Simulation summary

crystal & space group & case & method & remark & result \\
\hline
tetragonal rutile SnO2 & - & gallium substituting for tin paired with indium substituting for tin, charge -1, spin 1/2, about Cs symmetry, nucleus: Sn with 6 O at 2.02 to 2.10 Å, 3.77 Å from the atom with the most spin & PBEsol on HSE06 geometries & - & spin density integrated over the atom's Voronoi cell -0.001 electrons \\
4H-SiC & P63mc & Cl on C's site next to vanadium (V, which isn't a vacancy) on Si's site, 4H polytype, charge +3, spin 1/2, on the quasi-cubic site of C and the quasi-cubic site of Si, about Cs symmetry, nucleus: V with 4 C at 1.88 to 2.22 Å, 1 Cl at 2.47 Å and 3 Si at 2.57 to 2.62 Å, part of the defect and with the most spin & hybrid DFT (HSE06) & - & spin density integrated over the atom's Voronoi cell 0.973 electrons; local s-channel spin population (PAW-sphere projection) 0.007 electrons; atomic d spin population ρd (PAW sphere) 0.946 electrons \\
monoclinic HfO2 & - & osmium substituting for hafnium, charge -3, spin 1/2, about C1 symmetry, nucleus: Os with 4 O at 1.97 to 2.09 Å and 1 Hf at 2.62 Å, part of the defect and with the most spin & r2SCAN on HSE06 geometries & this charge is never the stable one & spin density integrated over the atom's Voronoi cell 0.868 electrons \\
monoclinic ZrO2 & - & carbon substituting for oxygen paired with hafnium substituting for zirconium, charge +3, spin 1/2, on the O site with 3 Zr at a mean 2.09 Å, about C1 symmetry, nucleus: Hf with 6 O at 2.03 to 2.30 Å and 1 C at 2.46 Å, part of the defect, 2.46 Å from the atom with the most spin & r2SCAN on HSE06 geometries & - & spin density integrated over the atom's Voronoi cell 0.048 electrons \\
α-quartz SiO2 & - & nitrogen substituting for oxygen paired with interstitial sodium, charge +1, spin 1/2, about C1 symmetry, nucleus: Si with 3 O at 1.60 to 1.61 Å and 1 N at 1.73 Å, 1.73 Å from the atom with the most spin & PBEsol on HSE06 geometries & - & spin density integrated over the atom's Voronoi cell 0.005 electrons \\
alpha-Al2O3 & - & calcium substituting for aluminum paired with interstitial copper, charge -1, spin 1/2, about C3 symmetry, nucleus: Cu with 6 O at 2.10 to 2.24 Å and 1 Al at 2.14 Å, part of the defect, 2.14 Å from the atom with the most spin & r2SCAN on HSE06 geometries & this charge is never the stable one & spin density integrated over the atom's Voronoi cell 0.220 electrons \\
HfZrO4 & Pc & lanthanum substituting for zirconium paired with tungsten substituting for hafnium, polar orthorhombic phase, Hf and Zr in alternate (001) planes, charge -3, spin 1, about C1 symmetry, nucleus: Zr with 7 O at 2.06 to 2.22 Å, 3.46 Å from the atom with the most spin & DD-PBE0 on HSE06 geometries & - & spin density integrated over the atom's Voronoi cell 0.008 electrons \\
hexagonal La2O3 & P-3m1 & Mn on La's site, charge -1, spin 5/2, about C3v symmetry, nucleus: Mn with 4 O at 2.08 to 2.15 Å, part of the defect and with the most spin & r2SCAN on HSE06 geometries & - & spin density integrated over the atom's Voronoi cell 4.593 electrons \\